C at the asymmetric 31° grain boundary (-5 -3 4)/(-3 2 1) in θ-CuAl2, lowest arrangement found, 1.81 solute atoms per nm² by DFT (r2SCAN) → shortest C-Al distance 1.97 Å, mean Voronoi volume of the C solute atoms 10.3 Å³